Computed values

With GGA-PBE, we obtain for the titanium aluminum indium carbide Ti6AlInC2 in P4/mmm (m/n superlattice, m = 1, n = 1) a mean density of states in a window of roughly ±0.4 eV centred on EF of 0.690 states/eV per atom.

With SCAN, we obtain for Re3Ir in I4/mmm a mean density of states in a window of roughly ±0.4 eV centred on EF of 0.704 states/eV per atom.

Calculations on ScAlO3 in Cm with GGA-PBEsol yield a mh* (harmonic average over directions) of 3.247 mₑ.

With PBE+D3(BJ), we obtain for a nanosheet of indium(III) telluride (bilayer, 180° twist, Te on top of Te) a mean density of states in a window of roughly ±0.2 eV centred on EF of 0.429 states/eV per atom and a bilayer binding energy of 0.220 J/m².

With HSEsol, we obtain for a sheet of SnBiSbTe4 (remark: doubtful) an electron affinity χ of 4.52 eV.

Calculations on Lu2PBi in R-3m with revPBE (remark: doubtful: it includes the strain energy of another functional's geometry) yield an E_f of -1.05 eV per atom.

Calculations on MAX-phase GaTi2C with GGA-PBEsol yield a mean density of states in a window of roughly ±0.4 eV centred on EF of 0.378 states/eV per atom.

Calculations on a nanosheet of HfSeTe with r²SCAN (remark: doubtful) yield an electron work function of 4.77 eV.

With PBE+D3(BJ), we obtain for a sheet of TiSSe (two layers, parallel, S over Se) (remark: doubtful) an electron work function of 5.42 eV.

With LDA, we obtain for tungsten sulfoselenide in P-3m1 (m/n superlattice, m = 2, n = 2) a cell volume per atom of 18.3 Å³ per atom.

With GGA-PBE, we obtain for the zinc cadmium telluride ZnCdTe2 in P3m1 (m/n superlattice, m = 2, n = 2) a me* of 0.06 mₑ.

With GGA-PBE, we obtain for Fe2Ru2NbTaSc2 in P4mm (m/n superlattice, m = 1, n = 1) a magnetic moment per atom of 0.03 Bohr magnetons per atom.

Calculations on the cesium gold oxide CsAuO in Cmcm with SevenNet-0 (machine-learned potential) yield an E_f of -0.86 eV per atom.

Calculations on the magnesium zinc tin selenide MgZnSn2Se4 in Pm (m/n superlattice, m = 1, n = 1) with mBJ yield a theoretical band gap of 1.14 eV.

With LDA, we obtain for a nanosheet of ScGe2SbS5 a theoretical band gap of 0.86 eV.

With GGA-PBEsol, we obtain for Pd in Fm-3m a calculated density of 12.17 g/cm³, a mean distance to the closest neighbouring atom of 2.739 Å, a length of lattice vector a of 3.873 Å and an average distance between Pd and its 12 nearest neighbours of 2.739 Å. When Pd (Fm-3m) is measured, the density is 12.02 g/cm³ (wrought metal) and a = 3.891 Å (fcc, powder, 298 K, X-ray diffraction).

Calculations on a nanosheet of tin disulfide (bilayer, parallel stacking, S above subsurface S) with PBE+D3(BJ) yield a length of lattice vector a of 3.660 Å, a mean distance to the closest neighbouring atom of 2.580 Å, a z_max − z_min of the atomic positions of 8.789 Å and a vertical separation of the two layer centers of 5.826 Å.

With PET-OMat-S (machine-learned potential), we obtain for the titanium nickel cobalt silicide TiNiCo2Si2 in Pmc21 (m/n superlattice, m = 1, n = 1) a θD from elastic constants of 478.2 K.

Calculations on HgCdSTe in P3m1 with PBEsol+D3 (remark: doubtful: it includes the strain energy of another functional's geometry) yield an E_f of -0.28 eV per atom.

With r²SCAN, we obtain for the magnesium cadmium mercury telluride MgCdHgTe3 in Imm2 a length of lattice vector a of 4.637 Å, a lattice parameter b of 4.637 Å, a lattice constant c of 19.44 Å, a calculated density of 5.721 g/cm³, a mean distance to the closest neighbouring atom of 2.818 Å and an average distance between Cd and its 4 nearest neighbours of 2.841 Å.

With GGA-PBE, we obtain for the tungsten vanadium nitride WVN2 in Pmma a mean density of states in a window of roughly ±0.4 eV centred on EF of 0.483 states/eV per atom.

With HSE06@PBE, we obtain for the indium gallium oxide InGaO3 in R3c a theoretical band gap of 2.97 eV. When InGaO3 (β-Ga2O3 type, C2/m) is measured, the band gap is 3.3 eV (approximate).

With GGA-PBEsol, we obtain for the titanium tungsten carbide TiWC in P3m1 a cell volume per atom of 12.3 Å³ per atom.

With revTPSS, we obtain for TaSiC2 in P63mc (remark: doubtful: it includes the strain energy of another functional's geometry) an E_f of 0.04 eV per atom.